Computed values

Crystal, Space group, Theory, Shear modulus [GPa], Young's modulus [GPa]
hexagonal NaMgPO₄, "P6₃, hexagonal", DFT (PBEsol), 21, 53